Calculated properties

1. Sb3AsSe3 in R3m: LDA hole mass (harmonic mean over directions) 0.705 m_e
2. Cs4HfTiCl12 in R-3m, at 8 GPa: HSEsol calculated band gap 3.5 eV
3. BeZn3S4 in P3m1, -1% (11-20) biaxial strain: PBEsol hole mass (harmonic mean over directions) 0.517 m_e, energy relative to the unstrained cell 1.958 meV/atom, mean in-plane stress, positive in tension -1.584 GPa
4. scandium arsenate in I41/a: MACE-MPA-0 (machine-learned potential) bulk modulus 154 GPa
5. Ga2TeSe in R3m, under uniaxial strain of +2.25% in the [1-100] direction: PBE+D3(BJ) mean transverse strain -0.570 %
6. TlFeO3 in R-3c, -1% (10-10) biaxial strain: revTPSS net moment 0.6 μB per atom
7. KRbAl2Ge2O8 in P3, +1% (0001) biaxial strain: PBE energy relative to the unstrained cell 0.885 meV/atom, mean in-plane stress, positive in tension 1.015 GPa
8. SnWO5 in Pmm2: CHGNet 0.3.0 (machine-learned potential) (remark: without LO-TO splitting) top optical phonon 800 cm⁻¹